Computed values

crystal	space group	case	functional	result
monoclinic Ti10CuGa2Sb5 (titanium copper gallium antimonide)	No. 8	-	r²SCAN+rVV10	density 6.92 g/cm³; energy above competing phases 3 meV/atom; cohesive energy 4.66 eV/atom; states at Fermi level 0.58 per eV per atom
rhombohedral potassium metaborate	No. 167	-	DFT-r2SCAN	electronic permittivity by r2SCAN 2.32
Li2CoFeO4	P2/m	-	r²SCAN+U	magnetisation 0.00 T; lead of parallel spins over the best other order -4 meV per magnetic atom
Zn3AsP	I41/acd	(112) surface	r²SCAN+rVV10	surface energy 0.5 J/m²
LaRuSn3	Pm-3n	(100) surface	DFT-r2SCAN	surface energy 1.0 J/m²
monoclinic Co2Ga2GeO8	No. 12	spin-restricted	r²SCAN+U	density 5.95 g/cm³
triclinic Li5Ti8O16 (lithium titanium oxide)	No. 1	-	DFT-r2SCAN	volume 10 Å³ per atom
takedaite (calcium orthoborate)	-	-	r²SCAN, quasi-harmonic to first order	mean linear thermal expansion at 300 K by r2SCAN 16.0 10⁻⁶/K; mean linear thermal expansion from 300 to 1000 K by r2SCAN 17.6 10⁻⁶/K; mean Grüneisen parameter at 300 K by r2SCAN 1.64; thermal pressure coefficient at 300 K by r2SCAN 3.96 MPa/K